Calculated properties

PBE gives TaLi<sub>2</sub>AsO<sub>6</sub> (No. 83) an elastic tensor component C<sub>44</sub> of 90.37 GPa, a VRH Poisson's ratio of 0.216, a longitudinal wave velocity of the polycrystalline aggregate of 7.387 km s⁻¹, a transverse wave speed c<sub>T</sub> in a polycrystalline solid of 4.444 km s⁻¹ and a θ<sub>D</sub> from the mean sound velocity of 668.0 K.

MACE-MPA-0 (machine-learned potential) gives ZnCaO<sub>2</sub> (No. 141) a formation energy per atom of -2.24 eV atom⁻¹.